Computed values

DD-RSH-CAM gives a F_i center in cuprite (red copper oxide) (remark: this charge state isn't settled) a nearest-neighbour F–Cu distance, charge state 0 of 1.86 Å and a nearest-neighbour F–Cu distance, charge state -1 of 2.07 Å.